DFT results

* La4Mn2As5 in P-3m1: r2SCAN+rVV10 electrons per atom (filled shells, La 5d) 2.0, electrons per atom (filled shells, La 4f) 0.2, band centre from the Fermi level (filled shells, La 4f) -1.91 eV, electrons per atom (filled shells, Mn 3d) 5.5, band centre from the Fermi level (filled shells, Mn 3d) -3.83 eV, electrons per atom (filled shells, As 4s) 1.5
* Rb2USb2Se6 in C2/m, monoclinic: r2SCAN+rVV10 field gradient Vzz (Rb) -4.53 ×10²¹ V/m², field gradient's asymmetry (Rb) 0.16, quadrupole coupling size (Rb) 14.6 MHz, highest NQR line (Rb) 7.34 MHz, field gradient Vzz (Sb) -3.29 ×10²¹ V/m², field gradient's asymmetry (Sb) 0.32